DFT results

compound; space group; method; longest Ca bond length in the first coordination shell [Å]
Ca3Ga8; Immm; r2SCAN meta-GGA; 3.417